DFT results

| Crystal | Case | Functional | Remark | Energy barrier from the adsorbed reactants to the transition state [eV] | Energy of the transition state with respect to the infinitely separated reactants [eV] | Back-reaction barrier [eV] |
|---|---|---|---|---|---|---|
| a-SiO₂ with a surface Si-CH₃ concentration of 4.1 × 10¹⁴ cm⁻² | etch step (*O)2Si(CH3)2 + HCl(g) → (*O)SiCl(CH3)2 + *OH (HCl breaking the Si-O back bond), Si center, neighbors before reaction O (1.64 Å), O (1.65 Å), C (1.84 Å) and C (1.85 Å), scission of the 1.65 Å bond, 1.45 nm² cell | HSE06-D3(BJ)//r2SCAN+rVV10 with a ωB97M-V cluster correction | r2SCAN+rVV10 missed its lab check on barriers; may include the release of crowding strain; one patch of a glass that a learned potential made; one site of one small amorphous model | 1.42 | 1.12 | 0.74 |